DFT results

Task: estimate the PBE+D3(BJ) result for vanadium replacing titanium in TiAsCl (space group P3m1, no. 156) (-1% biaxial strain in the (0001) plane, 1/9 doping).
Answer: ΔE_sub 1.44 eV

Task: estimate the PBE result for Ta2W2Mo (space group I4mm, no. 107).
Answer: minimum optical phonon frequency ω_min at the Γ point (imaginary modes negative) 94.13 cm-1

Q: What does LDA give for a (100)-oriented beta-Sn surface (space group I41/amd, no. 141) (14.8 Å thick layer)?
A: The density of states within about 0.2 eV of the Fermi energy is 0.545 states/eV per atom.

Task: estimate the PBE result for a neutral nitrogen interstitial (N_i) in spinel Sn3N4 (space group Fd-3m, no. 227) (28 atoms per supercell) (remark: doubtful).
Answer: total spin moment ms of the cell 0.222 μB and largest single-site spin moment (m_max) 0.104 μB